First-principles data

[r2SCAN] Cu2Y2P3 in C2/m: Re(ε) at 633 nm = 12, imaginary dielectric function ε_2(633 nm) = 17
[r2SCAN] Zr4ReZn3 in P4/mmm: Re(ε) at 633 nm = 9.3, imaginary dielectric function ε_2(633 nm) = 24